With rev-vdW-DF2, we obtain for Sc(CH3CH(CH2)CH3)Cl2 adsorbed on Al/Sc-terminated Al3Sc(111) a maximum C–C bond distance in the adsorbate of 1.54 Å, a Sc–H bond length in the adsorbate of 2.22 Å and a longest Sc-Cl bond length in the adsorbate of 2.55 Å.